Calculated properties

HSE06 run on Ba2Ag4Sn3Bi in P-4m2 (remark: doubtful: it includes the strain energy of another functional's geometry) finished: heat of formation = -0.41 eV per atom